DFT results

As1 Cl4 Hg6 P3 [P1]; rev-vdW-DF2; formation energy -0.30 eV per atom
ZnSeF [C2]; HSE; formation energy -1.45 eV per atom
Pt4Al3In3 [Cm]; GGA-PBEsol; formation energy -0.71 eV per atom
Hg4 Mg1 S1 Te4 [I4̄m2]; r²SCAN; formation energy -0.35 eV per atom
RbK3Na2As2 [P3m1]; DFT-LDA (remark: doubtful: it includes the strain energy of another functional's geometry); formation energy -0.40 eV per atom
Br1 Cl4 Cs2 Hf1 I1 [I4mm]; vdW-DF-cx; formation energy -2.22 eV per atom
Pd7 Sn8 [P2/m]; PET-MAD-S 1.6 (machine-learned potential); formation energy -0.45 eV per atom
Ga2AlAsTeS2 [Cm]; r²SCAN; formation energy -0.63 eV per atom
NbPd6Au2 [Immm]; PET-OMAD-S (machine-learned potential); formation energy -0.31 eV per atom
Co1 P2 Ru1 [P2₁/m]; optPBE-vdW (remark: doubtful: it includes the strain energy of another functional's geometry); formation energy -0.50 eV per atom
C1 F2 N2 Sr2 [P3̄m1]; SevenNet-l3i5+D3(BJ) (machine-learned potential); formation energy -2.28 eV per atom
HfGeO₄ (hafnium germanate) [I4₁/amd]; mBEEF (remark: doubtful: it includes the strain energy of another functional's geometry); formation energy -2.85 eV per atom